When Co8Ir3Fe3 (space group Cmmm, #65) is calculated with SevenNet-0 (machine-learned potential), the transverse speed of sound in a polycrystal is 1.891 km/s and the elastic Debye temperature is 282.1 K.

When a neutral Si vacancy (site 1 of 3) in La2Ir3PdSi4 (space group P-4m2) (30-atom cell) is calculated with DFT (PBEsol), the density of states within about 0.4 eV of the Fermi level is 0.656 states/eV per atom.

We ran hybrid DFT (HSE06) on Zr4N5 (space group I4/m, #87) and found that its density of states within about 0.2 eV of the Fermi level is 0.162 states/eV per atom.

We ran DFT (PBEsol) on Ru(Mo) in MoN (space group P3m1, #156) (1 in every 18 substituted) and found that its density of states within about 0.4 eV of the Fermi level is 0.500 states/eV per atom.

When a freestanding sheet of MoZrTi2Te8 (space group P2/m, #10) (N = 2 layers) is calculated with rVV10 (remark: not the ground state), the cleavage energy is 0.49 J/m2.

We ran PET-OMAD-S (machine-learned potential) on Au3Sr2 (space group Cmcm, #63) and found that its shear modulus (Hill average) is 17.29 GPa, its Young's modulus (Hill average) is 46.31 GPa, its highest zone-centre vibration of the computed cell is 139.3 cm⁻¹, its Poisson's ratio (Hill average) is 0.339, its longitudinal speed of sound in a polycrystal is 2.712 km/s and its transverse speed of sound in a polycrystal is 1.338 km/s.

When the (100) face of HgCdOSe (space group Pca21, #29) (6.7 Å slab) is calculated with DFT (LDA), the ionization potential is 5.65 eV.

When Pt(i) (q = 0) in PtSe (space group P42/m, #84) (cell size N_atoms = 32) is calculated with DFT (r2SCAN), the largest shift of a host atom is 0.312 Å.

We ran DFT (PBEsol) on Sn2CdTe3 (space group I4/mmm, #139) and found that its density of states within about 0.2 eV of the Fermi level is 0.200 states/eV per atom.

We ran vdW-DF2 on I(Br) (q = 0) in ordered GaTeBr0.5I0.5 (space group Cm, #8) (36 atoms per supercell, pure elements as reference) (remark: doubtful: it includes the strain energy of another functional's geometry) and found that its formation energy is 0.48 eV.

We ran PET-OMAD-S (machine-learned potential) on α-CuAlBr4 (space group P-42c) and found that its formation energy is -0.94 eV/atom.

We ran DFT (PBEsol) on As(Sb) in CuSc4C2Sb (space group P-6m2, #187) (1 in every 4 substituted) and found that its substitution energy is -0.14 eV.